Calculated properties

We ran PET-MAD on the (11-20) surface of Ag3AsSe3 (space group R3c) and found that its E_ads(H2S, molecular) (MLIP energies and geometries) is -0.73 eV.